| Crystal | Symmetry | Case | Theory | Remark | Distance between the Nb-N neighbours that the load stretches most (at 7.5% biaxial strain) [Å] | Distance between the Nb-N neighbours that the load stretches most (at 8% biaxial strain) [Å] | Distance between the Nb-N neighbours that the load stretches most (at 10% biaxial strain) [Å] | Distance between the Nb-N neighbours that the load stretches most (at 12% biaxial strain) [Å] | Distance between the Nb-N neighbours that the load stretches most (at 14% biaxial strain) [Å] | Distance between the Nb-N neighbours that the load stretches most (at 16% biaxial strain) [Å] |
|---|---|---|---|---|---|---|---|---|---|---|
| NbN | Fm-3m | in biaxial tension in (110), equal strains in the plane, free along its normal | r2SCAN meta-GGA | in r2SCAN the structure is unstable, or nearly so, even before it's strained | 2.371 | 2.382 | 2.426 | 2.470 | 2.514 | 2.558 |